Crystal & Space group & Case & Functional & Theoretical band gap [eV] & expt. \\
\hline
TaPt2S3Se3 & P3m1 & -1.6% uniaxial strain along [1-100] & HSE06+D3(BJ) & 0.00 & - \\
tetragonal Pd4AgAl5 & P4/mmm, no. 123 & - & LDA (VWN) & 0.00 & - \\
hexagonal Cs3AgO & P63/mmc, no. 194 & - & DFT (PBEsol) & 1.51 & - \\
monoclinic SnGe7As8Se8 & P2, no. 3 & - & DD-r²SCANH & 2.27 & - \\
hexagonal LiTiNO & P-6m2, no. 187 & - & DD-RSH-CAM & 2.09 & - \\
rocksalt CaSe & Fm-3m, no. 225 & - & DFT (PBEsol) & 1.90 & band gap = 3.85 eV (NaCl type, single crystal, 2 K, indirect, X conduction band to Γ valence band) \\
orthorhombic PtAgC4N4 & Cmcm, no. 63 & - & HSE06+D3(BJ) & 0.00 & - \\
stannite-type Cu2HgGeS4 & - & -0.5% biaxial strain in the (110) plane & PBE0 & 1.77 & unstrained Cu2HgGeS4 (high-temperature orthorhombic, Pmn21): band gap = 1.6 eV \\
VWC & P31m & on the lattice of TiWC & r²SCAN+SOC & 0.00 & - \\
Au2SiSe3 & Cmc21 & - & DD-RSH-CAM & 2.58 & - \\
orthorhombic YScPdPt & Amm2, no. 38 & - & rMS-RPBEl & 0.00 & - \\
CdIn2SiN4 & I-42m & at 15 GPa & hybrid DFT (HSE06) & 1.93 & - \\